* Ni7Sn2SiP2 in No. 139: DFT-r2SCAN average Bader charge of Ni -0.11 e, average Bader charge of Sn 0.42 e, average Bader charge of Si 0.40 e, average Bader charge of P -0.22 e
* Fe2TiV3(PO4)6 in P1: r2SCAN+U average Bader charge of Fe 1.58 e, average Bader charge of Ti 2.48 e, average Bader charge of V 2.16 e, average Bader charge of P 3.90 e, average Bader charge of O -1.48 e